When an ordered monolayer of the thiol C11H22S (R-SH → RS* + H*, R = undec-10-enyl, H* on a surface anion) on clean (10-10) facet of AlN is calculated with optB88-vdW on rev-vdW-DF2 geometries (remark: not checked against measurements; a small difference, which magnifies errors), the reaction energy per added molecule (on going from 2.59 to 3.24 per nm², negative if favourable) is -4.3 eV and the reaction energy per added molecule (on going from 3.24 to 4.32 per nm², negative if favourable) is -4.1 eV.
When the gas-phase protolysis Ni(CH2CHCH2)Cp + (CH3)2NNH2 → Ni(CH3N(CH3)NH)Cp + CH3CHCH2 is calculated with PW6B95-D3(BJ)//ωB97X-D3(BJ) (remark: the same calculation in ωB97M-V missed its lab check on transition metals' reaction enthalpies), the reaction enthalpy at 298 K is 11.2 kJ/mol.
When the transfer of one hydrogen atom from N2H4* to the surface, leaving NH2NH*, on Ir(111) initially covered with 1.9 Cp rings/nm² (surface cell area 1.61 nm²) is calculated with RPBE//rev-vdW-DF2 (remark: the layer has a lower arrangement that the search missed), the activation barrier from the adsorbed reactant is 1.05 eV and the reverse activation barrier from the separately adsorbed products is 0.93 eV.
We ran LAK on r2SCAN geometries on a Ga atom (bonded to 4 O; 2.92 Å from the defect) at interstitial H (charge -1; as a hydroxyl; nearest metals Ga at 2.2 Å, Ga at 2.2 Å, Zn at 2.4 Å, Ga at 2.9 Å and Ga at 3.1 Å) in amorphous gallium-zinc oxide (2:1 Ga:Zn) (remark: such values missed their lab check; a learned potential made the glass; metals trap two of the electrons) and found that its quadrupole coupling C_Q of ⁷¹Ga is -16.1 MHz.
When Ge on Zr's site next to Y on Zr's site in monoclinic ZrO2 (space group P21/c) (in its lowest form at each charge) is calculated with DD-r2SCAN (remark: not checked against measurements), the lowest principal value of the elastic dipole (positive if it expands the crystal) (charge -1, Fermi level at the valence band top) is -8.7 eV, the middle principal value of the elastic dipole (positive if it expands the crystal) (charge -1, Fermi level at the valence band top) is 3.6 eV and the highest principal value of the elastic dipole (positive if it expands the crystal) (charge -1, Fermi level at the valence band top) is 11.1 eV.
We ran rev-vdW-DF2 on the reaction Co(iPr-amd)2* → Co(CH3CH(CH3)NC(CH3)NC(CH3)CH3)(iPr-amd)* + H* on Co/Si-terminated CoSi(100) precovered with 0.6 iPr-amd per nm² (1.56 nm² cell, iPr-amd: N,N'-diisopropylacetamidinate) (remark: this method missed its lab check on clean surfaces' barriers; an adsorbed state may be short-lived; DFT didn't follow the whole path) and found that its activation barrier from the adsorbed reactant is 1.51 eV.
When Zn,W:Hf0.5Zr0.5O2, orthorhombic Pbcn, 3.12% Zn + 3.12% W on cation sites (cell and ions relaxed to zero stress, single Hf15Zr15ZnWO64 SQS cell) is calculated with PBEsol (remark: not checked against measurements), the shortest edge of the pseudocubic cell is 4.932 Å, the middle edge of the pseudocubic cell is 5.190 Å and the longest edge of the pseudocubic cell is 5.690 Å.
We ran HSE06 on B on Si's site next to F on O's site in Si2N2O (space group Cmc21) (charge -1, spin 1/2, about C1 symmetry, nucleus: B with 3 N at 1.47 to 1.49 Å, part of the defect, 3.5 Å from the atom with the most spin) (remark: this charge is never the stable one) and found that its quadrupole coupling eQVzz/h of ¹¹B is 3.33 MHz, its field-gradient asymmetry η is 0.07 and its net spin on the atom (in its Voronoi cell) is 0.022 electrons.
When AlCl3 adsorbed on Al-terminated RuAl(100) precovered with 22.3 Ru per nm² (1.07 nm² cell) is calculated with rev-vdW-DF2 (remark: the surface itself rearranges; the layer rearranges into a lower form than its reference; an adsorbed state may be short-lived; it may split as it lands; the layer has a lower arrangement that the search missed; the layer is metastable), the shortest bond from adsorbate Al to surface Ru is 2.45 Å, the shortest bond from adsorbate Cl to surface Ru is 2.39 Å and the longest Al-Cl bond length within the adsorbate is 2.44 Å.
When vacancy-trapped phosphorus in Ti (space group P6_3/mmc) (equilibrated vacancies, P_PH3 = P_H2 = 1 bar, provided no compound phase forms) is calculated with r2SCAN+rVV10 on rescaled r2SCAN geometries (remark: not checked against measurements; beyond the dilute limit, so only a formal value), the log10 of the solubility in P atoms per host atom (100 °C) is 29.5, the log10 of the solubility in P atoms per host atom (400 °C) is 16.9 and the log10 of the solubility in P atoms per host atom (800 °C) is 11.2.
When the band of the antisymmetric deformation of CH3 bonded to Ru and Si (mixed with the antisymmetric deformation of CH3 bonded to Si; the higher in wavenumber of 2 such; 2 modes per cell) at the reacting site before the step Cl* + SiMe3* → SiMe3Cl (earlier: SiMe3Cl dissociates at its bond to Cl) on clean Ru(0001) (cell area 1.0 nm²) is calculated with PBEsol (remark: not checked against measurements), the infrared intensity (per cell, field normal to the surface) is 0.3 km/mol.
When an N atom (in C6H18N3Ti; bonded to 2 C and Ti; one of 3 alike) of the adsorbed product of the step O-H* + Ti(NMe2)4 → O-Ti(NMe2)3* + HNMe2 on 4H-SiC(0001), with one OH on each top Si atom (coverage 1.02 per nm²) is calculated with PBEsol ΔSCF on r2SCAN+rVV10 geometries (remark: not checked against measurements; an idealized termination; the product may have lower forms), the core-level N 1s binding-energy shift (relative to N bonded to 2 C and Ti in gaseous Ti(NMe2)4) is -0.05 eV.
When Si2H6* on bixbyite Y2O3(111) fluorinated with 3.1 bridging F per nm² (undissociated, 0.52 molecules/nm²) is calculated with r2SCAN+rVV10 (remark: some Bader basins are ill defined), the net Bader charge on the adsorbate is 0.03 e.
We ran HSE06 on the C_Se defect in orthorhombic GeSe (remark: may be too deep; a charge may not be stable; a less sure level) and found that its transition level above valence band (0/-1) is 0.29 eV.
When S_P in free-standing monolayer phosphorene is calculated with r2SCAN+rVV10+SOC (remark: such values missed their lab check), the transition level below conduction band (0/-1) is -0.11 eV.
We ran r2SCAN+rVV10 on one N2 molecule in amorphous TiSi2O6 (at one cell's bottleneck, in a ring of 3 Ti, 3 Si and 6 O atoms, centred 2.08 Å from the nearest atom of the undisturbed glass, closest contact N to O 2.59 Å, at the transition state) (remark: a learned potential made the glass) and found that its harmonic wavenumber of the guest with the glass held still (highest mode) is 2480 cm-1, its harmonic wavenumber of the guest with the glass held still (2nd highest mode) is 280 cm-1, its harmonic wavenumber of the guest with the glass held still (3rd highest mode) is 260 cm-1, its harmonic wavenumber of the guest with the glass held still (4th highest mode) is 210 cm-1 and its harmonic wavenumber of the guest with the glass held still (5th highest mode) is 200 cm-1.